First-principles data

[r2SCAN] iron mononitride (FeN) (F-43m): largest spin moment within a sphere = 3.17 μB
[r2SCAN] Mg2CuAg5 (Pbam): interband ε2 (0.5 eV) = 18, interband ε2 (0.75 eV) = 5.2, interband ε2 (1 eV) = 2.5, interband ε2 (1.25 eV) = 1.4, interband ε2 (1.5 eV) = 0.96, interband ε2 (2 eV) = 0.72